Calculations on anti-site disordering in Co2Si (space group Pnma) (long-range order parameter 0.51, where 1 is ordered and 0 random, begun with parallel moments, atoms at rest, averaged over directions) with r2SCAN + Kubo-Greenwood on PBEsol geometries (remark: not checked against measurements; may be somewhat high, as the method gives the perfect crystal a resistivity too; unreliable and perhaps mostly an artifact, as the method gives even the perfect crystal a sizable resistivity; the host has few or slow carriers, so it may be off severalfold; any ferromagnetism of this host is weak, and may not be real; a cell changed shape, which a film might not allow; this functional tends to overestimate metals' moments) yield a ρ_0↑ (↑ = spin parallel to the starting moments) of 170 micro-ohm cm and a ρ_0↓ (↓ = spin antiparallel to the starting moments) of 420 micro-ohm cm.